Computed values

- tetragonal BeZn3Te4 in #115, phosphorus dopant on a tellurium site (next to 2 Be and 2 Zn), substituted fraction x = 1/16: r2SCAN meta-GGA substitutional energy 1.23 eV
- Ca3CrN3 in Cmcm: MS-B86bl near-Fermi-level density of states (DOS, window half-width ≈ 0.4 eV) 0.146 states/eV per atom, spin polarization ratio near the Fermi energy 63.26 %, max. atomic spin moment m_s 0.853 μB